DFT-r2SCAN run on Li6WO6 (R-3) finished: V/N = 9.8 Å³/atom